| compound | symmetry | case | functional | remark | result |
|---|---|---|---|---|---|
| KSO2Br | Pmmn, no. 59 | - | r2SCAN+rVV10 | - | calculated density 2.79 g/cc; E_compound − E_competing phases 50 meV per atom; atomisation energy per atom 3.70 eV per atom |
| Ag8Cu8Hg7NiGe8S32 | C2, no. 5 | - | DFT (r2SCAN) | - | modulus of rigidity (G) 22 GPa; Young's modulus 60 GPa |
| Ag16Ga7Al8AsS32 | I-4 | - | r2SCANh | - | calculated density 4.25 g/cc; E_compound − E_competing phases 22 meV per atom |
| Mg2TeO5 | C2/c, no. 15 | (100) surface plane | the study of adsorption in HSE06 (starting from r2SCAN's structures) | - | HSE06-calculated hydrogen adsorption energy ΔE_H -0.021 eV |
| Bi4GeSe4 | P-3m1, no. 164 | - | r2SCAN+rVV10 | - | volume per atom 29 Å³ per atom |
| kesterite Ag2ZnGeS4 | I-4, no. 82 | - | a search for surface states (r2SCAN) | may differ on a face or cut of like energy; a learned potential puts a cut that couldn't be used 0.11 J/m² lower | calculated energy depth to which empty surface states extend into the bandgap 0.00 eV; calculated band gap narrowing due to occupied surface states 0.32 eV; calculated total in-gap energy width of surface states 0.32 eV |
| Mn2HfSe6 | P-3m1 | - | r2SCAN+U | - | formation energy per atom -0.8 eV per atom |
| Mg2TiO4 | Cmmm, no. 65 | - | r2SCAN+U | - | net magnetic moment μ 0.0 Bohr magnetons per atom |